{"compound": "Si substituting for Ni at the Σ11 (113)[1-10] symmetric tilt grain boundary in fluorite NiSi2", "system": "most stable site, one antisite atom per 0.72 nm²", "method": "DFT-r2SCAN", "nearest-neighbor Si-Si separation around the Si antisite [Å]": 2.33, "AIM charge of the Si antisite [e]": 0.05, "Voronoi polyhedron volume, Si antisite [Å^3]": 14.8}
{"compound": "bare Cu(111)", "system": "tricarbonyl(2,3-dimethylbutadiene)ruthenium adsorbed on a full inhibitor layer of ethanol (bound by EtOH → C2H5O* + ½ H2; 4.7 per nm²), less one molecule per cell,, 1.48 nm² cell", "method": "transition-state theory on r2SCAN+rVV10", "remark": "not checked against measurements; with estimated vibrations", "Arrhenius activation energy of molecular desorption at 250 °C [eV]": 0.62, "log10 of the pre-exponential for desorption of the adsorbed molecule without reaction, in s⁻¹, at 250 °C": 18.4, "log10 of the rate constant for non-dissociative desorption in s⁻¹ at 150 °C": 11.1, "log10 of the rate constant for non-dissociative desorption in s⁻¹ at 250 °C": 12.5}
{"compound": "GaN(0001) with an overlayer of HfO2", "system": "Ga atom (bonded to 1 O at 1.89 Å and 3 N at 1.94 to 1.97 Å; 0.8 Å into the GaN from the interface at the Ga face (0001) of GaN) in a stack", "method": "HSE06 ΔSCF", "remark": "atoms' shifts narrowly missed their lab check; one small model of the interface", "Ga 2p binding energy shift relative to the average inside the GaN layer [eV]": 0.20}
{"compound": "non-crystalline HfO2 carrying 6.7 OH per nm² of surface", "system": "Cl atom (bonded to Si; accepting an H bond from O; one of 3 alike) of intact adsorbed SiCl4, coverage 0.84 per nm²", "method": "r2SCAN ΔSCF on r2SCAN+rVV10 geometries", "remark": "its lab check passed, but had no case like this; one small patch, and a learned potential made the glass; at best metastable, as a reacted form is lower", "Cl 2p3/2 binding energy (referenced to the vacuum level of the adsorbate-free surface, calibrated to one measured line) [eV]": 202.93}